{"formula": "ThCr2Si2-type BaZn2P2", "xc": "r2SCAN", "G [GPa]": 33, "E-modulus [GPa]": 84}
{"formula": "PbGeO3", "sg": "P-31c", "xc": "r²SCAN+rVV10", "G [GPa]": 32, "E-modulus [GPa]": 79}
{"formula": "BaAu2O4", "sg": "I41/a", "xc": "r2SCAN", "G [GPa]": 34, "E-modulus [GPa]": 92}
{"formula": "LiMgAuSn", "sg": "F-43m", "case": "without spin polarization", "xc": "r2SCAN", "G [GPa]": 20, "E-modulus [GPa]": 54}
{"formula": "Cs2SrTa2O7", "sg": "I4/mmm", "xc": "r²SCAN+rVV10", "G [GPa]": 55, "E-modulus [GPa]": 136}
{"formula": "ScPtGa", "sg": "P-62m", "xc": "r2SCAN", "G [GPa]": 46, "E-modulus [GPa]": 125}
{"formula": "NaB3C", "sg": "P4/mbm", "xc": "r2SCAN", "G [GPa]": 113.1, "E-modulus [GPa]": 275}
{"formula": "Fe2B2O5", "sg": "P-1", "xc": "r2SCAN", "G [GPa]": 37, "E-modulus [GPa]": 101}
{"formula": "RbSr2Ta3O10", "sg": "P4/mmm", "xc": "r2SCAN", "G [GPa]": 34, "E-modulus [GPa]": 92}
{"formula": "NbPt3", "sg": "Pmmn", "xc": "r2SCAN", "G [GPa]": 90, "E-modulus [GPa]": 244}
{"formula": "PdF4", "sg": "R-3", "xc": "r2SCAN", "G [GPa]": 25, "E-modulus [GPa]": 63}
{"formula": "ε-Ag2V4O11", "xc": "r²SCAN+rVV10", "G [GPa]": 37, "E-modulus [GPa]": 99}